Calculated properties

Task: estimate the AM05 result for zircon-type HfSiO4 (+0.5% uniaxial strain along [001]) (remark: doubtful).
Answer: electron effective mass m* 3.02 m0

Task: estimate the DFT (r2SCAN) result for CaNi2Sb2 (I4/mmm).
Answer: wavenumber of the lowest-lying optical phonon at the Brillouin zone centre (negative if imaginary) -49.41 1/cm